DFT results

Ba2NiIrSi2 (P-4m2) was studied in r2SCAN+rVV10, where its closest Ir–Si contact distance equals 2.34 Å, its closest Ni–Si contact distance equals 2.34 Å and its closest Ba–Si contact distance equals 3.31 Å. Within r2SCAN+rVV10, Rb2ReBr5F (I4mm) is found to have a heat of formation of -1.5 eV per atom. La2SnSi2 (Cmmm) was studied in DFT-r2SCAN, where its real permittivity ε′ at 633 nm equals -2.1 and its imaginary permittivity ε″ at 633 nm equals 26. Within DFT-r2SCAN, BaNi2Sn2 (P4/nmm) is found to have a per-atom electron population of the occupied Sn(5p) states of 3.2 and a Sn 5p-band center vs. EF (occupied states) of -2.57 eV. Within DFT-r2SCAN, Co2NiPd6 (Fmmm) is found to have a net spin moment of 0.8 μB/atom. BaSr7Ca4 (Cm) was studied in DFT-r2SCAN, where its closest Sr–Ca contact distance equals 3.82 Å, its dNN(Sr–Sr) equals 3.95 Å and its closest Ba–Sr contact distance equals 4.06 Å. KMo2O2F9 (P2/c) was studied in r2SCAN+rVV10, where its heat of formation equals -2.8 eV per atom. Y5CoZn4 (P4/mmm) was studied in DFT-r2SCAN, where its N(EF) equals 0.74 per eV per atom.